DFT results

With PBEsol, we obtain for Mg6SnS8 (Fm-3m) an electron band mass of 0.32 m0.
With PBEsol, we obtain for Y2In2GaN5 (R-3m) an electron band mass of 0.15 m0.
Calculations on Mg4CdZnO6 (C2/m) with PBEsol yield an electron band mass of 0.29 m0.
Calculations on LiRuCl6 (P-1) with PBEsol (remark: doubtful: the gap is so narrow that the bands may be inverted) yield an electron band mass of 0.91 m0.
Calculations on RbTlS5 (Cm) with PBEsol yield an electron band mass of 0.98 m0.
With rMS-RPBEl, we obtain for LiTaRuSi (F-43m) an electron band mass of 0.34 m0.
With MVS, we obtain for ScZn2SbO6 (R3) an electron band mass of 0.34 m0.
With mTASK, we obtain for RbNa2SbO4 (I-42m) an electron band mass of 0.75 m0.
Calculations on KLaSnF6 (P3) with HSE06 yield an electron band mass of 1.26 m0.
With LDA, we obtain for BeAg2GeS4 (I-42m) an electron band mass of 0.17 m0.
With r²SCAN, we obtain for In5AlP6 (P3m1) an electron band mass of 0.11 m0.
With r2SCAN+rVV10, we obtain for Mg6SnO8 (Fm-3m) an electron band mass of 0.36 m0.
Calculations on SrScInO4 (Cmc21) with r²SCAN yield an electron band mass of 0.46 m0.
With MS0, we obtain for Tl2PbGeBr6 (R3) an electron band mass of 0.41 m0.
With LDA, we obtain for CsRbBi2F8 (C2) (remark: doubtful) an electron band mass of 1.30 m0.
Calculations on SrCaOTe (P63mc) with HISS yield an electron band mass of 0.38 m0.
With PBEsol, we obtain for Ca2PdO4 (Cmmm) an electron band mass of 1.33 m0.
With PBEsol, we obtain for La6IrO12 (R-3) (remark: doubtful) an electron band mass of 3.03 m0.
With PBEsol, we obtain for Ga4PAsSb2 (I-4) an electron band mass of 0.03 m0.
Calculations on B2NP (P3m1) with GFN1-xTB (tight binding) yield an electron band mass of 0.74 m0.
Calculations on YTlGeBr6 (P312) with r2SCAN+SOC (remark: doubtful) yield an electron band mass of 1.24 m0.
With r2SCAN+D3(BJ)-ATM, we obtain for CaYCuS3 (C2/m) an electron band mass of 0.40 m0.
With r²SCAN, we obtain for BaCaHgF6 (Imm2) an electron band mass of 0.74 m0.
With AM05+U, we obtain for CdZn3S2Se2 (R3m) an electron band mass of 0.13 m0.